First-principles data

## FrGaF4 in I41/a
r²SCAN results
volume: 22 Å³ per atom